| Formula | Space group | Method | Result |
|---|---|---|---|
| magnesium vanadium cobalt antimonide MgV2Co3Sb3 | #9 | r²SCAN shifted to the HSE06 gap | computed optical absorption onset relative to Eg 0.22 eV; optical absorption edge at 10 μm⁻¹ (direct transitions only) 1.76 eV; linear absorption coefficient (direct transitions, 589 nm) 49 per μm; ideal solar cell efficiency η (thickness L = 0.5 μm, direct absorption) 26.9 % |
| C4H6ClN3O5 | #29 | r²SCAN+rVV10 shifted to the HSE06 gap | refractive index for 589 nm light polarised parallel to the a-axis 1.85; n (E ∥ b, λ = 589 nm) 1.68; refractive index along the c axis at 589 nm 1.67 |
| barium platinum arsenide Ba2PtAs3 | #69 | r²SCAN+rVV10 | E_f -1.03 eV per atom |
| Sr2Mg5Ga3 intermetallic | #115 | r²SCAN | 4d-projected local density of states at the Fermi level per eV per strontium atom 0.61; 4s-projected local density of states at the Fermi level per eV per gallium atom 0.031; 4p-projected local density of states at the Fermi level per eV per gallium atom 0.41 |
| Mg4Pd3Sn8 intermetallic | #115 | r²SCAN | maximum ρλ over the transport axes 24.1 ×10⁻¹⁶ Ω m² |
| Li4Am(BO3)2 | #136 | r²SCAN | magnetic moment per atom 0.54 μ_B/atom |
| Y(CN2)F | Cmcm | r²SCAN | dE_g/dP -7.6 meV/GPa; computed band gap volume deformation potential 0.66 eV; computed dE_g^dir/d ln V 0.66 eV; K 85.9 GPa |
| plutonium technetium fluoride PuTcF7 | #4 | r²SCAN | ΔE to next VB (same spin) 0.00 eV; separation of the valence-band edges of the two spin channels 1.95 eV |
| potassium sodium plutonium oxide K2NaPuO5 | #71 | r²SCAN | magnetic moment per atom 0.00 μ_B/atom |
| copper manganese oxide CuMn3O8 | #166 | r²SCAN+U+rVV10 | σ_abs/V for a small spherical nanoparticle in water at λ = 400–700 nm 7.9 μm²/μm³; σ_abs/V for a small spherical nanoparticle in water at λ = 700–1350 nm 4.4 μm²/μm³ |
| Sc4Rh2CuGa intermetallic | #166 | r²SCAN | bulk elastic modulus 118 GPa |
| magnesium tin antimonide Mg14SnSb | #187 | r²SCAN | nearest-neighbour Mg–Mg distance 3.13 Å; NN Mg–Sb separation 3.17 Å; NN Mg–Sn separation 3.17 Å |